Simulation summary

Formula, Space group, Theory, Remark, Formation energy [eV per atom]
BeInAlSe2S2, "C2, monoclinic", hybrid DFT (HSE06), -, -0.93
LiMgP, P63mc, LAK, doubtful: it includes the strain energy of another functional's geometry, -0.76
LuTiGe, P4/nmm, MACE-MPA-0 (machine-learned potential), -, -0.72
RbKCdO2, "I4mm, tetragonal", DFT-LDA, -, -1.36
Mn4Rh4Bi3Sb, P-43m, DFT (r2SCAN), -, -0.27
SrAu4P2, R-3m, DFT-LDA, doubtful: it includes the strain energy of another functional's geometry, -0.28
In2SnSTe2, P3m1, r2SCAN+rVV10, doubtful: it includes the strain energy of another functional's geometry, -0.38
Ba4CaSc3Sb4, "I-42m, tetragonal", vdW-DF3-opt1, -, -0.82
K2GeSeTe, "P21/m, monoclinic", optB88-vdW, doubtful: it includes the strain energy of another functional's geometry, -0.82
LaLuY2O6, "Pm, monoclinic", r2SCAN+D3(BJ), doubtful: it includes the strain energy of another functional's geometry, -3.82
Y3AlN, "Pm-3m, cubic", DFT-LDA, -, -1.13
NaInS2, "P3m1, trigonal", PET-OMat-S (machine-learned potential), -, -0.82
Al5N3O3, "Pmm2, orthorhombic", DFT (PBEsol), -, -2.08
TiCuIn, "P63/mmc, hexagonal", r2SCAN+SOC, -, -0.15
ScTiFe4, "F-43m, cubic", DFT (PBEsol), doubtful, -0.31
H4SnNBr3, R3, DFT (r2SCAN), -, -0.71
In2Al4N3P3, "Cm, monoclinic", DFT (PBEsol), -, -0.55
Ba2MgAl2As4, "C2/m, monoclinic", DFT-LDA, -, -0.85
MnFe2In, "Fm-3m, cubic", DFT (r2SCAN), not the ground state, 0.26
Y2PdGe, Amm2, MACE-MPA-0 (machine-learned potential), -, -0.91
Mg6LaSc, "P4/mmm, tetragonal", DFT-LDA, -, -0.06
NbSn3S8, "P-3m1, trigonal", r2SCAN+SOC, doubtful: it includes the strain energy of another functional's geometry, -0.62
LiFeI4, "I-4, tetragonal", DFT (r2SCAN), -, -0.85
ZrMo3Ge2, I4mm, DFT (r2SCAN), -, -0.23
W3Pd, Pm-3n, rSCAN, -, 0.24
Mg2Be2SSe3, "P3m1, trigonal", DFT-LDA, doubtful: it includes the strain energy of another functional's geometry, -1.02
GdIr3Pt2, "P6/mmm, hexagonal", DFT (PBEsol), -, -0.44
CdSnSTe, "Cm, monoclinic", PET-OMat-S (machine-learned potential), -, -0.35
Cu3PSe4, P-43m, rSCAN, -, -0.17
Na2LiI3Br6, C2/m, BLYP, -, -0.90
Ba2NiHg, "R3m, rhombohedral", DFT (r2SCAN), -, -0.19
Sr2CaPbTe4, "P2/m, monoclinic", DFT (PBEsol), -, -1.36